{"formula": "cubic lanthanum sesquioxide", "case": "Ta at the La position (Ta_{La}), Wyckoff 24d, CN = 6 (O), d_avg = 2.45 Å", "xc": "r2SCAN meta-GGA", "remark": "this charge state isn't settled", "distance from the Ta atom to its nearest neighbour, O (charge +1) [Å]": 1.96, "displacement of the Ta atom from the lattice site (charge +1) [Å]": 0.04, "distance from the Ta atom to its nearest neighbour, O (charge 0) [Å]": 1.93, "displacement of the Ta atom from the lattice site (charge 0) [Å]": 0.76}